DFT results

formula	space group	case	functional	remark	result
SrTiSiO5	C2/c	Si vacancy, in the growth that favours it most	r²SCAN with HSE06 band edges	-	formation energy with Fermi level at valence band top (charge -2) 9.04 eV; formation energy with Fermi level at valence band top (charge -3) 11.37 eV; formation energy with Fermi level at valence band top (charge -4) 13.19 eV
triclinic Bi$_{2}$S$_{6}$O$_{21}$	P$\bar{1}$	substitutional lead impurity at the bismuth site ($\mathrm{Pb_{Bi}}$), 2i site at (0.08, 0.09, 0.26), under the growth conditions most favorable for the defect	r²SCAN with HSE06 band edges	further charges may be stable	formation energy with Fermi level at valence band top (charge 0) 0.80 eV; formation energy with Fermi level at valence band top (charge -1) 2.60 eV